Computed values

Formula  Space group  Method  Result
hexagonal Nb₃MoS₆  P6₃22  r2SCAN meta-GGA  energy of formation -1.20 eV per atom
tetragonal La₂Pt₄GaSb₃  P4̄m2  r2SCAN meta-GGA  permittivity at 633 nm (ε1) 2.7; permittivity at 633 nm (ε2) 17
BaMg8Ag4  I4/mmm  r2SCAN meta-GGA  colour CIELAB (L*) 88; colour CIELAB (a*) 1; colour CIELAB (b*) 4; colour CIELAB (C*) 4
monoclinic LaAu₃Ga₂  C2/m  r2SCAN meta-GGA  nearest neighbours (Au–Ga) 2.52 Å; nearest neighbours (La–Au) 3.25 Å
orthorhombic La₄AsS₂  Cmcm  r²SCAN+rVV10  volume 28.0 Å³ per atom
tetragonal Ni₅Al₂Ge  I4/mmm  r2SCAN meta-GGA  resistivity times mean free path along worst axis 15.1 ×10⁻¹⁶ Ω m²
Ce2MnN3  Immm  r2SCAN meta-GGA  electrons per atom (filled shells, N 2p) 4.0; band centre from the Fermi level (filled shells, N 2p) -3.49 eV
Hf2NbMn3  Amm2  r2SCAN meta-GGA  electrons per atom (filled shells, Hf 5d) 3.1; band centre from the Fermi level (filled shells, Hf 5d) -1.68 eV; electrons per atom (filled shells, Nb 4d) 4.5; band centre from the Fermi level (filled shells, Nb 4d) -1.93 eV; electrons per atom (filled shells, Mn 3d) 5.6; band centre from the Fermi level (filled shells, Mn 3d) -2.66 eV